{"compound": "CuNiMnO4", "space_group": "Imma", "method": "HSE06", "theoretical smallest direct band-gap energy Eg,dir [eV]": 1.58}
{"compound": "Ca3AlSb3", "space_group": "Pnma", "method": "HSE06", "theoretical smallest direct band-gap energy Eg,dir [eV]": 0.76, "theoretical Eg^SOC [eV]": 0.56, "theoretical smallest same-k valence-to-conduction gap with SOC [eV]": 0.56, "observed": "band gap 0.65 eV"}
{"compound": "hexagonal Sm3FeAlS7", "space_group": "P6_3", "method": "HSE06", "remark": "4f levels left out", "theoretical smallest direct band-gap energy Eg,dir [eV]": 2.81}
{"compound": "monoclinic Tl2Mn3F8", "space_group": "C2/m", "method": "HSE06", "theoretical smallest direct band-gap energy Eg,dir [eV]": 4.38, "theoretical Eg^SOC [eV]": 4.13}
{"compound": "Li2CrO2F", "space_group": "P-3m1", "method": "HSE06", "theoretical smallest direct band-gap energy Eg,dir [eV]": 5.17}
{"compound": "monoclinic C14H12F2MgO6", "space_group": "P2_1/c", "method": "r2SCAN+rVV10", "theoretical smallest direct band-gap energy Eg,dir [eV]": 4.05}
{"compound": "rhombohedral Na3In3SnO8", "space_group": "R-3m", "method": "HSE06", "theoretical smallest direct band-gap energy Eg,dir [eV]": 3.80, "theoretical Eg^SOC [eV]": 3.80, "theoretical smallest same-k valence-to-conduction gap with SOC [eV]": 3.80}
{"compound": "triclinic BaCaLaSbO6", "space_group": "P-1", "method": "HSE06", "theoretical smallest direct band-gap energy Eg,dir [eV]": 5.61, "theoretical Eg^SOC [eV]": 5.38, "theoretical smallest same-k valence-to-conduction gap with SOC [eV]": 5.61}